Bi on Si's site next to Se on Si's site in diamond cubic Si (Fd-3m) (charge 0, spin 1/2, about C3v symmetry, nucleus: Bi with 3 Si at 2.62 to 2.63 Å and 1 Se at 3.16 Å, part of the defect, 3.86 Å from the atom with the most spin) was studied in DD-PBE0 on HSE06 geometries (remark: probably depends on the cell's size; rough, as it's sensitive to the k-mesh; the isotropic part lacks core polarization), where its isotropic ²⁰⁹Bi hyperfine coupling a equals 234 MHz and its anisotropic ²⁰⁹Bi hyperfine constant b (A∥ = a + 2b) equals 1.16 MHz.